First-principles data

Compound & Space group & Functional & Remark & ΔE$_{mix}$ vs. Amm2 Ti$_2$Br$_5$I and Amm2 Hf$_2$Br$_5$I [meV per atom] \\
\hline
Hf$_3$TiBr$_{10}$I$_2$ & Cm & DFT-LDA & doubtful: it includes the strain energy of another functional's geometry & -5.545 \\